Calculations on orthorhombic Y3O2(SeO3)2Cl [Pnma, orthorhombic] with r2SCAN yield an electron density of states mass of 6.1 m_e, an effective density of conduction states at 300 K of 3.8e+20 per cm³, a distance to the next conduction band of 0.00 eV, a hole mass of 4.1 m_e, a hole density of states mass of 4.6 m_e and an effective density of valence states at 300 K of 2.5e+20 per cm³. Calculations on tetragonal CsMg4SbAs2 [P4/mmm, tetragonal] with r2SCAN+rVV10 yield an electron density of states mass of 0.47 m_e, an effective density of conduction states at 300 K of 8.1e+18 per cm³, a distance to the next conduction band of 0.78 eV, a hole mass of 1.4 m_e, a hole density of states mass of 3.0 m_e and an effective density of valence states at 300 K of 1.3e+20 per cm³. With r2SCAN+U, we obtain for monoclinic Li3CuFe2O6 [C2/m, monoclinic] an electron density of states mass of 8.7 m_e, an effective density of conduction states at 300 K of 6.4e+20 per cm³, a distance to the next conduction band of its spin of 0.24 eV, a hole mass of 2.5 m_e, a hole density of states mass of 4.4 m_e and an effective density of valence states at 300 K of 2.3e+20 per cm³. Calculations on RbK2CaI5 [Immm] with r2SCAN+rVV10 yield an electron density of states mass of 0.39 m_e, an effective density of conduction states at 300 K of 6.1e+18 per cm³, a distance to the next conduction band of 0.46 eV, a hole mass of 1.4 m_e, a hole density of states mass of 5.4 m_e and an effective density of valence states at 300 K of 3.2e+20 per cm³.